Relaxed structures from a DFT study of P at the Σ11 (113)[1-10] symmetric tilt grain boundary in bcc Mo

They can include metastable forms and reference structures, such as a clean host or a free molecule. Learned potentials proposed many of the starting structures, and made any amorphous part.

A periodic cell (Mo168P), relaxed in r2SCAN with the first 24 atoms held:
169
Lattice="6.6838 7.3892 0 -6.6838 7.3892 0 0 0 27.1508" pbc="T T T"
Mo -1.114 4.393 0.204
Mo 3.342 4.393 0.204
Mo -5.57 7.175 0.159
Mo -1.114 7.175 0.159
Mo 3.342 7.175 0.159
Mo 1.114 11.782 0.204
Mo -1.114 1.754 0.411
Mo -3.342 9.143 0.411
Mo 1.114 9.143 0.411
Mo -3.342 6.43 1.465
Mo 1.114 6.43 1.465
Mo 5.57 6.43 1.465
Mo -3.342 3.718 1.669
Mo 1.114 3.717 1.669
Mo -1.114 11.107 1.669
Mo -5.57 8.432 25.178
Mo -1.114 8.432 25.178
Mo 3.342 8.432 25.178
Mo 1.114 3.627 25.896
Mo -1.114 11.016 25.896
Mo 3.342 11.016 25.896
Mo -3.342 6.364 26.037
Mo 1.114 6.364 26.037
Mo 5.57 6.364 26.037
Mo -5.57 8.519 2.279
Mo -1.115 8.52 2.278
Mo 3.341 8.52 2.278
Mo -1.115 5.719 2.745
Mo 3.34 5.719 2.745
Mo 1.113 13.109 2.745
Mo -1.116 3.076 3.078
Mo -3.343 10.466 3.078
Mo 1.112 10.466 3.078
Mo 1.114 7.796 3.649
Mo -3.342 7.795 3.651
Mo 5.569 7.794 3.65
Mo -3.343 5.048 4.137
Mo 1.113 5.047 4.137
Mo -1.115 12.437 4.136
Mo 1.114 2.408 4.561
Mo -1.113 9.799 4.562
Mo 3.342 9.799 4.562
Mo -5.57 7.092 5.061
Mo -1.113 7.093 5.06
Mo 3.341 7.093 5.06
Mo -1.114 4.405 5.536
Mo 3.342 4.405 5.536
Mo 1.113 11.796 5.535
Mo -1.116 1.738 5.982
Mo -3.341 9.127 5.982
Mo 1.114 9.132 5.979
Mo -3.34 6.431 6.47
Mo 1.115 6.433 6.464
Mo 5.569 6.431 6.47
Mo -3.341 3.742 6.952
Mo 1.115 3.737 6.952
Mo -1.114 11.131 6.952
Mo -5.569 8.44 7.426
Mo -1.11 8.444 7.429
Mo 3.339 8.444 7.429
Mo -1.111 5.743 7.909
Mo 3.341 5.743 7.91
Mo 1.115 13.132 7.913
Mo -1.116 3.069 8.368
Mo -3.336 10.458 8.368
Mo 1.116 10.473 8.365
Mo -3.336 7.782 8.824
Mo 1.115 7.795 8.813
Mo 5.566 7.782 8.824
Mo -3.341 5.072 9.341
Mo 1.115 5.058 9.317
Mo -1.113 12.462 9.341
Mo 1.116 2.405 9.764
Mo -1.109 9.832 9.778
Mo 3.34 9.832 9.778
Mo -5.568 7.077 10.229
Mo -1.106 7.079 10.232
Mo 3.337 7.079 10.232
Mo -1.112 4.391 10.828
Mo 3.345 4.391 10.829
Mo 1.117 11.818 10.865
Mo -1.116 1.741 11.169
Mo -3.334 9.13 11.169
Mo 1.117 9.186 11.151
Mo 1.116 6.406 11.521
Mo -3.322 6.346 11.584
Mo 5.554 6.346 11.584
Mo 1.117 3.654 12.188
Mo -3.341 3.77 12.287
Mo -1.109 11.159 12.287
Mo -1.106 8.448 12.447
Mo 3.339 8.447 12.448
Mo -5.568 8.363 12.452
Mo -3.313 7.605 13.745
Mo 5.547 7.604 13.745
Mo -1.157 2.917 13.762
P 1.114 5.411 13.75
Mo -1.267 5.622 13.807
Mo 3.494 5.619 13.809
Mo 1.117 7.791 13.75
Mo -3.294 10.307 13.762
Mo 1.116 10.457 13.774
Mo 1.117 13.052 13.97
Mo -5.566 8.35 15.038
Mo -1.11 8.404 15.063
Mo 3.346 8.403 15.063
Mo -3.332 3.712 15.249
Mo -1.118 11.102 15.249
Mo 1.117 3.636 15.32
Mo -3.328 6.3 15.906
Mo 5.56 6.3 15.906
Mo 1.116 6.365 15.987
Mo -1.111 1.69 16.344
Mo -3.34 9.078 16.344
Mo 1.117 9.13 16.363
Mo -1.111 4.341 16.689
Mo 3.344 4.341 16.689
Mo 1.116 11.751 16.67
Mo -5.569 7.015 17.257
Mo -1.111 7.02 17.273
Mo 3.342 7.02 17.272
Mo 1.117 2.348 17.745
Mo -1.112 9.763 17.744
Mo 3.344 9.763 17.743
Mo -3.342 5.008 18.169
Mo 1.115 4.996 18.196
Mo -1.112 12.397 18.17
Mo -3.341 7.712 18.683
Mo 1.115 7.724 18.699
Mo 5.572 7.712 18.682
Mo -1.116 2.999 19.149
Mo -3.338 10.389 19.149
Mo 1.116 10.403 19.154
Mo -1.112 5.67 19.599
Mo 3.342 5.67 19.599
Mo 1.114 13.058 19.592
Mo -5.57 8.363 20.08
Mo -1.111 8.367 20.082
Mo 3.341 8.367 20.082
Mo 1.114 3.662 20.565
Mo -1.114 11.057 20.565
Mo 3.344 11.057 20.565
Mo -3.342 6.349 21.041
Mo 5.569 6.348 21.041
Mo 1.114 6.351 21.049
Mo -1.114 1.66 21.532
Mo -3.34 9.05 21.532
Mo 1.115 9.055 21.535
Mo -1.114 4.323 21.98
Mo 3.341 4.323 21.981
Mo 1.114 11.715 21.982
Mo -5.57 6.997 22.437
Mo -1.113 6.998 22.439
Mo 3.342 6.998 22.439
Mo 1.114 2.326 22.947
Mo -1.114 9.717 22.948
Mo 3.342 9.718 22.948
Mo 1.113 4.948 23.394
Mo -3.342 4.95 23.394
Mo -1.115 12.339 23.394
Mo -3.342 7.707 23.84
Mo 1.114 7.708 23.842
Mo 5.569 7.707 23.84
Mo -1.115 2.984 24.481
Mo -3.342 10.374 24.481
Mo 1.113 10.374 24.48
Mo -1.113 5.628 24.773
Mo 3.342 5.628 24.773
Mo 1.115 13.018 24.773

A periodic cell (Mo167P), relaxed in r2SCAN with the first 24 atoms held:
168
Lattice="6.6838 7.3892 0 -6.6838 7.3892 0 0 0 27.1508" pbc="T T T"
Mo -1.114 4.393 0.204
Mo 3.342 4.393 0.204
Mo -5.57 7.175 0.159
Mo -1.114 7.175 0.159
Mo 3.342 7.175 0.159
Mo 1.114 11.782 0.204
Mo -1.114 1.754 0.411
Mo -3.342 9.143 0.411
Mo 1.114 9.143 0.411
Mo -3.342 6.43 1.465
Mo 1.114 6.43 1.465
Mo 5.57 6.43 1.465
Mo -3.342 3.718 1.669
Mo 1.114 3.717 1.669
Mo -1.114 11.107 1.669
Mo -5.57 8.432 25.178
Mo -1.114 8.432 25.178
Mo 3.342 8.432 25.178
Mo 1.114 3.627 25.896
Mo -1.114 11.016 25.896
Mo 3.342 11.016 25.896
Mo -3.342 6.364 26.037
Mo 1.114 6.364 26.037
Mo 5.57 6.364 26.037
Mo -5.569 8.522 2.293
Mo -1.114 8.521 2.293
Mo 3.342 8.522 2.291
Mo -1.115 5.723 2.759
Mo 3.341 5.723 2.76
Mo 1.114 13.113 2.759
Mo -1.114 3.083 3.095
Mo -3.342 10.471 3.096
Mo 1.112 10.472 3.094
Mo -3.342 7.799 3.668
Mo 1.114 7.801 3.664
Mo 5.571 7.8 3.664
Mo -3.342 5.057 4.157
Mo 1.113 5.057 4.157
Mo -1.114 12.447 4.157
Mo 1.116 2.418 4.584
Mo -1.114 9.807 4.584
Mo 3.343 9.807 4.582
Mo -5.569 7.102 5.087
Mo -1.113 7.102 5.088
Mo 3.343 7.103 5.085
Mo -1.114 4.418 5.564
Mo 3.342 4.417 5.563
Mo 1.115 11.807 5.564
Mo -1.113 1.752 6.011
Mo -3.342 9.139 6.016
Mo 1.115 9.141 6.012
Mo -3.34 6.447 6.507
Mo 1.115 6.446 6.499
Mo 5.572 6.447 6.498
Mo -3.34 3.759 6.985
Mo 1.117 3.755 6.987
Mo -1.114 11.144 6.987
Mo -5.567 8.46 7.465
Mo -1.113 8.46 7.465
Mo 3.343 8.462 7.462
Mo 3.344 5.763 7.949
Mo -1.117 5.762 7.956
Mo 1.121 13.151 7.956
Mo -1.112 3.096 8.409
Mo -3.339 10.48 8.419
Mo 1.118 10.485 8.409
Mo -3.34 7.798 8.877
Mo 1.113 7.81 8.864
Mo 5.576 7.81 8.864
Mo -3.34 5.091 9.389
Mo 1.113 5.091 9.374
Mo -1.109 12.48 9.373
Mo 1.116 2.464 9.831
Mo -1.109 9.853 9.831
Mo 3.345 9.863 9.815
Mo -5.553 7.094 10.278
Mo -1.126 7.094 10.278
Mo 3.344 7.103 10.268
Mo -1.121 4.444 10.906
Mo 3.345 4.439 10.904
Mo 1.127 11.833 10.904
Mo -1.099 1.786 11.201
Mo -3.339 9.173 11.211
Mo 1.106 9.175 11.201
Mo 1.117 6.372 11.616
Mo 5.573 6.372 11.613
Mo -3.34 6.409 11.767
Mo -3.339 3.793 12.319
Mo 1.117 3.799 12.325
Mo -1.11 11.188 12.325
Mo -5.523 8.415 12.478
Mo -1.155 8.414 12.478
Mo 3.344 8.438 12.468
Mo 1.108 7.644 13.737
Mo 5.583 7.642 13.736
Mo -1.104 3.029 13.774
P -3.338 7.808 13.754
Mo -3.338 10.383 13.775
Mo 1.109 10.418 13.773
Mo 3.343 5.655 13.939
Mo -1.194 5.684 13.969
Mo 1.198 13.074 13.966
Mo -5.537 8.36 15.031
Mo -1.14 8.359 15.032
Mo 3.345 8.378 15.035
Mo 1.111 3.714 15.227
Mo -1.105 11.104 15.227
Mo 3.345 11.076 15.232
Mo -3.34 6.302 15.712
Mo 1.112 6.285 15.852
Mo 5.578 6.286 15.853
Mo -1.102 1.688 16.323
Mo -3.339 9.069 16.298
Mo 1.108 9.077 16.323
Mo 3.344 4.339 16.648
Mo -1.123 4.337 16.65
Mo 1.127 11.726 16.651
Mo -5.558 6.995 17.215
Mo -1.122 6.994 17.215
Mo 3.344 7.002 17.221
Mo 1.115 2.358 17.703
Mo -1.109 9.748 17.702
Mo 3.345 9.75 17.722
Mo -3.341 4.99 18.133
Mo 1.113 4.993 18.139
Mo -1.11 12.383 18.139
Mo -3.34 7.693 18.629
Mo 1.11 7.7 18.642
Mo 5.577 7.701 18.642
Mo -1.114 2.995 19.116
Mo -3.34 10.379 19.101
Mo 1.117 10.384 19.115
Mo -1.117 5.661 19.56
Mo 3.343 5.662 19.563
Mo 1.119 13.051 19.56
Mo -5.568 8.355 20.048
Mo -1.114 8.354 20.048
Mo 3.342 8.356 20.053
Mo 1.117 3.656 20.535
Mo -1.115 11.045 20.535
Mo 3.343 11.049 20.543
Mo -3.341 6.339 21.008
Mo 1.114 6.339 21.015
Mo 5.571 6.339 21.015
Mo -1.112 1.65 21.504
Mo -3.341 9.038 21.499
Mo 1.115 9.039 21.503
Mo -1.114 4.317 21.959
Mo 3.342 4.314 21.958
Mo 1.114 11.706 21.958
Mo -5.569 6.991 22.418
Mo -1.113 6.991 22.418
Mo 3.343 6.991 22.42
Mo 1.116 2.319 22.932
Mo -1.114 9.707 22.931
Mo 3.342 9.708 22.933
Mo -3.343 4.946 23.379
Mo 1.114 4.945 23.377
Mo -1.115 12.334 23.377
Mo -3.342 7.698 23.823
Mo 1.114 7.699 23.827
Mo 5.571 7.699 23.827
Mo -1.114 2.98 24.466
Mo -3.342 10.368 24.465
Mo 1.112 10.369 24.466
Mo -1.113 5.625 24.762
Mo 3.343 5.624 24.761
Mo 1.114 13.014 24.762

A periodic cell (Mo168P), relaxed in r2SCAN with the first 24 atoms held:
169
Lattice="6.6838 7.3892 0 -6.6838 7.3892 0 0 0 27.1508" pbc="T T T"
Mo -1.114 4.393 0.204
Mo 3.342 4.393 0.204
Mo -5.57 7.175 0.159
Mo -1.114 7.175 0.159
Mo 3.342 7.175 0.159
Mo 1.114 11.782 0.204
Mo -1.114 1.754 0.411
Mo -3.342 9.143 0.411
Mo 1.114 9.143 0.411
Mo -3.342 6.43 1.465
Mo 1.114 6.43 1.465
Mo 5.57 6.43 1.465
Mo -3.342 3.718 1.669
Mo 1.114 3.717 1.669
Mo -1.114 11.107 1.669
Mo -5.57 8.432 25.178
Mo -1.114 8.432 25.178
Mo 3.342 8.432 25.178
Mo 1.114 3.627 25.896
Mo -1.114 11.016 25.896
Mo 3.342 11.016 25.896
Mo -3.342 6.364 26.037
Mo 1.114 6.364 26.037
Mo 5.57 6.364 26.037
Mo -5.564 8.525 2.276
Mo -1.108 8.527 2.273
Mo 3.348 8.525 2.276
Mo -1.108 5.726 2.74
Mo 3.347 5.725 2.743
Mo 1.119 13.115 2.742
Mo -1.107 3.082 3.083
Mo -3.336 10.473 3.079
Mo 1.121 10.473 3.079
Mo -3.332 7.806 3.645
Mo 1.125 7.806 3.644
Mo 5.58 7.803 3.646
Mo -3.331 5.061 4.134
Mo 1.125 5.06 4.136
Mo -1.103 12.449 4.136
Mo 1.13 2.422 4.556
Mo -1.099 9.813 4.555
Mo 3.356 9.812 4.556
Mo -5.556 7.108 5.059
Mo -1.099 7.109 5.052
Mo 3.359 7.108 5.057
Mo -1.096 4.423 5.524
Mo 3.361 4.422 5.533
Mo 1.129 11.814 5.532
Mo -1.094 1.755 5.988
Mo -3.325 9.147 5.979
Mo 1.134 9.148 5.979
Mo -3.318 6.452 6.462
Mo 1.137 6.453 6.462
Mo 5.591 6.45 6.468
Mo -3.322 3.763 6.944
Mo 1.14 3.759 6.948
Mo -1.091 11.152 6.949
Mo -5.542 8.466 7.421
Mo -1.087 8.477 7.403
Mo 3.366 8.469 7.418
Mo -1.085 5.773 7.893
Mo 3.374 5.768 7.907
Mo 1.135 13.159 7.911
Mo -1.084 3.094 8.353
Mo -3.308 10.487 8.368
Mo 1.141 10.495 8.362
Mo -3.307 7.818 8.814
Mo 1.148 7.821 8.818
Mo 5.598 7.809 8.834
Mo -3.313 5.102 9.315
Mo 1.153 5.096 9.311
Mo -1.083 12.489 9.341
Mo 1.154 2.448 9.78
Mo -1.08 9.862 9.771
Mo 3.374 9.858 9.772
Mo -5.545 7.112 10.231
Mo -1.068 7.139 10.179
Mo 3.389 7.12 10.222
Mo -1.069 4.403 10.74
Mo 3.389 4.426 10.857
Mo 1.142 11.836 10.862
Mo -1.077 1.798 11.179
Mo -3.301 9.164 11.167
Mo 1.155 9.198 11.151
Mo -3.327 6.395 11.55
Mo 1.237 6.406 11.556
Mo 5.598 6.382 11.592
Mo 1.187 3.746 12.242
Mo -3.327 3.799 12.269
Mo -1.09 11.208 12.297
Mo 3.388 8.475 12.444
Mo -1.07 8.552 12.448
Mo -5.529 8.432 12.467
Mo -0.902 5.872 12.891
Mo -3.326 7.552 13.749
Mo 5.585 7.638 13.731
Mo 1.193 7.699 13.729
Mo -1.124 3.084 13.776
Mo -3.339 10.368 13.754
Mo 1.144 10.422 13.771
Mo 3.316 5.65 13.932
Mo 1.126 13.046 13.953
Mo -1.128 8.28 15.043
Mo 3.35 8.375 15.049
P -1.339 5.616 15.081
Mo -5.581 8.37 15.052
Mo 1.112 3.682 15.21
Mo -1.127 11.044 15.218
Mo 3.302 11.081 15.265
Mo 1.067 6.259 15.875
Mo 5.541 6.265 15.859
Mo -3.459 6.3 16.006
Mo -1.134 1.657 16.349
Mo -3.367 9.079 16.333
Mo 1.092 9.067 16.329
Mo 3.318 4.307 16.648
Mo 1.073 11.695 16.677
Mo -1.141 4.232 16.918
Mo 3.309 6.975 17.229
Mo -5.628 6.997 17.27
Mo -1.144 7.007 17.335
Mo -1.143 9.726 17.726
Mo 1.098 2.333 17.754
Mo 3.301 9.716 17.758
Mo -3.402 4.969 18.246
Mo 1.108 4.974 18.195
Mo -1.146 12.362 18.15
Mo -3.376 7.696 18.709
Mo 1.092 7.68 18.679
Mo 5.54 7.673 18.677
Mo -3.36 10.367 19.143
Mo 1.081 10.358 19.146
Mo -1.137 2.943 19.202
Mo -1.136 5.644 19.65
Mo 3.323 5.642 19.585
Mo 1.076 13.032 19.604
Mo -5.589 8.337 20.091
Mo -1.134 8.346 20.092
Mo 3.313 8.328 20.077
Mo 1.102 3.637 20.577
Mo -1.136 11.03 20.56
Mo 3.314 11.024 20.585
Mo 1.098 6.325 21.048
Mo 5.548 6.32 21.041
Mo -3.362 6.329 21.06
Mo -1.131 1.635 21.537
Mo -3.357 9.032 21.537
Mo 1.096 9.026 21.529
Mo -1.129 4.304 22.001
Mo 3.329 4.305 21.982
Mo 1.094 11.691 21.987
Mo -5.586 6.978 22.446
Mo 3.329 6.978 22.44
Mo -1.127 6.984 22.454
Mo -1.126 9.703 22.95
Mo 3.329 9.698 22.948
Mo 1.105 2.313 22.952
Mo -3.354 4.935 23.403
Mo 1.106 4.937 23.399
Mo -1.126 12.325 23.395
Mo -3.35 7.697 23.844
Mo 1.107 7.696 23.841
Mo 5.563 7.693 23.84
Mo -1.119 2.974 24.487
Mo -3.347 10.365 24.484
Mo 1.107 10.364 24.483
Mo -1.117 5.621 24.78
Mo 3.339 5.621 24.773
Mo 1.109 13.01 24.776

A periodic cell (Mo168P), relaxed in r2SCAN with the first 24 atoms held:
169
Lattice="6.6838 7.3892 0 -6.6838 7.3892 0 0 0 27.1508" pbc="T T T"
Mo -1.114 4.393 0.204
Mo 3.342 4.393 0.204
Mo -5.57 7.175 0.159
Mo -1.114 7.175 0.159
Mo 3.342 7.175 0.159
Mo 1.114 11.782 0.204
Mo -1.114 1.754 0.411
Mo -3.342 9.143 0.411
Mo 1.114 9.143 0.411
Mo -3.342 6.43 1.465
Mo 1.114 6.43 1.465
Mo 5.57 6.43 1.465
Mo -3.342 3.718 1.669
Mo 1.114 3.717 1.669
Mo -1.114 11.107 1.669
Mo -5.57 8.432 25.178
Mo -1.114 8.432 25.178
Mo 3.342 8.432 25.178
Mo 1.114 3.627 25.896
Mo -1.114 11.016 25.896
Mo 3.342 11.016 25.896
Mo -3.342 6.364 26.037
Mo 1.114 6.364 26.037
Mo 5.57 6.364 26.037
Mo -5.57 8.528 2.279
Mo -1.114 8.529 2.276
Mo 3.343 8.527 2.279
Mo -1.115 5.732 2.748
Mo 3.341 5.731 2.746
Mo 1.113 13.121 2.747
Mo -1.115 3.093 3.081
Mo -3.342 10.48 3.084
Mo 1.113 10.48 3.083
Mo -3.342 7.812 3.649
Mo 1.115 7.812 3.648
Mo 5.57 7.814 3.65
Mo -3.343 5.068 4.143
Mo 1.115 5.068 4.143
Mo -1.114 12.459 4.138
Mo 1.117 2.434 4.564
Mo -1.114 9.819 4.566
Mo 3.341 9.824 4.564
Mo -5.569 7.118 5.068
Mo -1.114 7.119 5.064
Mo 3.342 7.119 5.069
Mo -1.114 4.438 5.54
Mo 3.343 4.436 5.54
Mo 1.113 11.824 5.54
Mo -1.114 1.78 5.975
Mo -3.342 9.163 5.99
Mo 1.113 9.163 5.99
Mo -3.341 6.47 6.478
Mo 1.115 6.47 6.479
Mo 5.571 6.467 6.472
Mo -1.113 11.169 6.95
Mo -3.343 3.78 6.967
Mo 1.117 3.78 6.968
Mo -5.569 8.497 7.425
Mo -1.113 8.489 7.423
Mo 3.342 8.497 7.424
Mo -1.113 5.785 7.917
Mo 3.347 5.778 7.922
Mo 1.112 13.168 7.922
Mo -1.113 3.146 8.386
Mo -3.343 10.508 8.377
Mo 1.117 10.51 8.377
Mo -3.353 7.825 8.822
Mo 1.127 7.826 8.822
Mo 5.571 7.881 8.787
Mo -3.352 5.117 9.344
Mo 1.125 5.118 9.345
Mo -1.114 12.503 9.319
Mo 1.132 2.511 9.807
Mo -1.112 9.874 9.763
Mo 3.327 9.9 9.807
Mo -5.557 7.14 10.199
Mo 3.332 7.14 10.199
Mo -1.113 7.177 10.201
Mo -1.112 4.466 10.898
Mo 3.453 4.437 10.999
Mo 1.007 11.826 10.999
Mo -3.379 9.175 11.146
Mo 1.155 9.174 11.145
Mo -1.112 1.867 11.171
Mo 5.572 6.561 11.439
Mo -3.424 6.346 11.593
Mo 1.2 6.345 11.593
Mo -3.353 3.773 12.332
Mo 1.127 3.773 12.334
Mo -5.578 8.468 12.454
Mo 3.353 8.468 12.453
Mo -1.112 9.62 12.529
P -1.114 7.136 12.559
Mo -1.113 12.154 13.109
Mo 5.573 7.615 13.71
Mo -3.293 7.736 13.677
Mo 1.068 7.734 13.677
Mo -1.114 2.945 13.816
Mo -3.42 10.409 13.849
Mo 1.195 10.408 13.848
Mo 3.234 5.646 14.161
Mo 1.224 13.035 14.16
Mo -1.112 5.52 14.303
Mo -5.559 8.319 15.038
Mo 3.337 8.317 15.038
Mo -1.111 8.352 14.955
Mo 1.106 3.622 15.303
Mo 3.352 11.011 15.301
Mo -1.111 11.01 15.376
Mo -3.331 6.26 15.83
Mo 1.106 6.261 15.83
Mo 5.572 6.24 15.878
Mo -1.112 1.615 16.363
Mo -3.333 9.015 16.355
Mo 1.109 9.013 16.355
Mo -1.111 4.262 16.735
Mo 3.328 4.291 16.72
Mo 1.133 11.679 16.721
Mo -1.112 6.951 17.246
Mo -5.564 6.955 17.254
Mo 3.34 6.955 17.255
Mo 1.117 2.29 17.747
Mo -1.111 9.674 17.73
Mo 3.343 9.679 17.746
Mo -3.335 4.951 18.18
Mo 1.109 4.95 18.18
Mo -1.113 12.345 18.192
Mo -3.338 7.649 18.669
Mo 1.113 7.649 18.669
Mo 5.571 7.647 18.678
Mo -1.113 2.953 19.157
Mo -3.339 10.342 19.152
Mo 1.114 10.343 19.152
Mo -1.113 5.629 19.597
Mo 3.342 5.624 19.599
Mo 1.116 13.015 19.6
Mo -5.568 8.319 20.085
Mo -1.113 8.323 20.079
Mo 3.341 8.319 20.085
Mo 1.113 3.626 20.563
Mo -1.113 11.013 20.564
Mo 3.344 11.015 20.563
Mo -3.339 6.311 21.043
Mo 1.111 6.311 21.043
Mo 5.571 6.31 21.048
Mo -1.113 1.624 21.521
Mo -3.342 9.015 21.522
Mo 1.115 9.015 21.523
Mo -1.114 4.291 21.991
Mo 3.342 4.293 21.986
Mo 1.114 11.682 21.986
Mo -5.569 6.971 22.441
Mo -1.114 6.972 22.438
Mo 3.342 6.971 22.439
Mo 1.115 2.303 22.948
Mo -1.114 9.693 22.946
Mo 3.341 9.692 22.948
Mo -3.343 4.928 23.392
Mo 1.114 4.93 23.392
Mo -1.114 12.317 23.393
Mo -3.341 7.688 23.838
Mo 1.113 7.688 23.837
Mo 5.57 7.689 23.839
Mo -1.114 2.971 24.475
Mo -3.343 10.359 24.478
Mo 1.112 10.359 24.479
Mo -1.114 5.618 24.777
Mo 3.342 5.616 24.775
Mo 1.114 13.006 24.775

A periodic cell (Mo167P), relaxed in r2SCAN with the first 24 atoms held:
168
Lattice="6.6838 7.3892 0 -6.6838 7.3892 0 0 0 27.1508" pbc="T T T"
Mo -1.114 4.393 0.204
Mo 3.342 4.393 0.204
Mo -5.57 7.175 0.159
Mo -1.114 7.175 0.159
Mo 3.342 7.175 0.159
Mo 1.114 11.782 0.204
Mo -1.114 1.754 0.411
Mo -3.342 9.143 0.411
Mo 1.114 9.143 0.411
Mo -3.342 6.43 1.465
Mo 1.114 6.43 1.465
Mo 5.57 6.43 1.465
Mo -3.342 3.718 1.669
Mo 1.114 3.717 1.669
Mo -1.114 11.107 1.669
Mo -5.57 8.432 25.178
Mo -1.114 8.432 25.178
Mo 3.342 8.432 25.178
Mo 1.114 3.627 25.896
Mo -1.114 11.016 25.896
Mo 3.342 11.016 25.896
Mo -3.342 6.364 26.037
Mo 1.114 6.364 26.037
Mo 5.57 6.364 26.037
Mo -5.57 8.522 2.284
Mo -1.113 8.523 2.282
Mo 3.342 8.521 2.284
Mo 3.341 5.723 2.749
Mo -1.114 5.724 2.751
Mo 1.113 13.113 2.75
Mo -1.115 3.082 3.085
Mo -3.343 10.472 3.085
Mo 1.113 10.472 3.085
Mo -3.342 7.802 3.654
Mo 1.115 7.802 3.654
Mo 5.57 7.802 3.656
Mo -3.343 5.056 4.144
Mo 1.114 5.056 4.145
Mo -1.114 12.446 4.147
Mo 1.115 2.417 4.571
Mo -1.113 9.807 4.569
Mo 3.343 9.807 4.571
Mo -5.57 7.103 5.072
Mo -1.113 7.103 5.067
Mo 3.344 7.103 5.072
Mo -1.113 4.418 5.547
Mo 3.344 4.418 5.545
Mo 1.113 11.807 5.546
Mo -1.113 1.753 5.993
Mo -3.342 9.143 5.992
Mo 1.116 9.143 5.992
Mo -3.343 6.448 6.477
Mo 1.12 6.448 6.477
Mo 5.572 6.446 6.481
Mo -3.341 3.756 6.964
Mo 1.117 3.756 6.965
Mo -1.113 11.145 6.968
Mo -5.574 8.463 7.444
Mo -1.112 8.463 7.438
Mo 3.349 8.464 7.445
Mo -1.112 5.765 7.919
Mo 3.347 5.761 7.928
Mo 1.112 13.149 7.929
Mo -1.111 3.104 8.391
Mo -3.335 10.484 8.383
Mo 1.113 10.483 8.384
Mo -3.342 7.814 8.832
Mo 1.118 7.814 8.833
Mo 5.572 7.809 8.844
Mo -3.347 5.092 9.338
Mo 1.123 5.092 9.338
Mo -1.113 12.484 9.359
Mo 1.119 2.467 9.803
Mo -1.111 9.844 9.799
Mo 3.342 9.856 9.802
Mo -1.112 7.089 10.236
Mo -5.569 7.099 10.252
Mo 3.345 7.099 10.252
Mo -1.111 4.434 10.852
Mo 3.365 4.42 10.882
Mo 1.097 11.809 10.882
Mo -1.11 1.798 11.183
Mo -3.34 9.17 11.176
Mo 1.119 9.169 11.177
Mo -3.394 6.377 11.561
Mo 1.17 6.376 11.563
Mo 5.573 6.375 11.615
Mo -3.358 3.785 12.277
Mo 1.135 3.784 12.277
Mo -1.112 11.147 12.316
Mo -1.111 8.431 12.443
Mo -5.563 8.443 12.465
Mo 3.342 8.443 12.464
Mo -3.343 7.587 13.73
Mo 1.125 7.591 13.73
Mo 5.573 7.659 13.733
Mo -1.114 3.116 13.79
Mo -3.331 10.364 13.768
Mo 1.106 10.364 13.769
Mo 3.344 5.628 13.93
Mo 1.114 13.015 13.923
P -1.116 5.605 14.659
Mo -1.109 8.3 15.042
Mo -5.545 8.359 15.034
Mo 3.326 8.359 15.034
Mo 1.134 3.701 15.225
Mo -1.111 11.058 15.227
Mo 3.326 11.091 15.225
Mo -3.349 6.276 15.921
Mo 1.123 6.275 15.918
Mo 5.572 6.279 15.854
Mo -1.112 1.684 16.325
Mo -3.341 9.077 16.327
Mo 1.119 9.077 16.327
Mo 3.351 4.323 16.655
Mo 1.11 11.713 16.657
Mo -1.112 4.303 16.776
Mo -5.577 6.995 17.237
Mo 3.351 6.994 17.236
Mo -1.112 6.991 17.286
Mo 1.118 2.348 17.727
Mo -1.111 9.733 17.713
Mo 3.342 9.738 17.727
Mo -1.113 12.374 18.142
Mo -3.356 4.98 18.186
Mo 1.13 4.98 18.186
Mo -3.348 7.697 18.673
Mo 1.123 7.697 18.673
Mo 5.571 7.691 18.66
Mo -3.336 10.373 19.131
Mo 1.111 10.374 19.131
Mo -1.112 2.976 19.15
Mo -1.112 5.651 19.614
Mo 3.35 5.652 19.583
Mo 1.109 13.041 19.583
Mo -5.569 8.346 20.065
Mo -1.112 8.348 20.068
Mo 3.342 8.346 20.064
Mo -1.113 11.036 20.547
Mo 1.119 3.645 20.561
Mo 3.339 11.035 20.561
Mo -3.344 6.334 21.036
Mo 1.118 6.334 21.036
Mo 5.57 6.331 21.027
Mo -1.113 1.643 21.525
Mo -3.34 9.035 21.52
Mo 1.115 9.035 21.521
Mo -1.114 4.311 21.979
Mo 3.344 4.31 21.973
Mo 1.112 11.699 21.973
Mo -5.571 6.984 22.433
Mo -1.113 6.988 22.438
Mo 3.343 6.985 22.432
Mo 1.115 2.315 22.94
Mo -1.114 9.705 22.941
Mo 3.342 9.704 22.939
Mo -3.343 4.94 23.391
Mo 1.115 4.941 23.39
Mo -1.115 12.33 23.386
Mo -3.343 7.697 23.834
Mo 1.114 7.698 23.835
Mo 5.57 7.696 23.832
Mo -1.114 2.977 24.479
Mo -3.342 10.367 24.476
Mo 1.113 10.367 24.476
Mo -1.113 5.623 24.771
Mo 3.344 5.624 24.768
Mo 1.113 13.013 24.769
